Simulation summary

crystal & space group & system & method & remark & result \\
\hline
CoSi$_{2}$ & Fm$\bar{3}$m & Va$_{Si}$ & r2SCAN + dilute-defect thermodynamics & this method missed its lab check on diffusion in compounds & apparent defect formation energy at 300 °C, stoichiometric composition 2.41 eV; apparent defect formation energy at 300 °C, 0.2 at.% excess Co 2.09 eV; apparent defect formation energy at 300 °C, 0.2 at.% excess Si 2.60 eV \\
clean rutile SnO$_{2}$(110) surface & - & ligand transfer O* + SOCl2 → O-SOCl* + Cl*, which hands Cl to a top Sn atom (originally bonded to 5 O), 1.29 nm² cell & HSE06-D3(BJ)//r2SCAN+rVV10 & not checked against measurements; sensitive to the slab's thickness & energy of adsorption before the reaction step (negative if bound) -1.01 eV; reaction energy ΔE$_{r}$ from the isolated reactants to the product -3.08 eV \\